isolated slab with 8 metal-atom layers built from bulk P21/c Hf0.5Zr0.5O2 in the (011) orientation, Hf and Zr in alternate planes, with 3 NH3 taken up on each face per 38 Å² cell; r²SCAN+rVV10 (remark: not checked against measurements; sensitive to the arrangement of H); magnitude of the vacuum-level offset between the two faces 0.07 eV; IE shift vs. bare film (from bulk Ev, avg. of both faces) -1.89 eV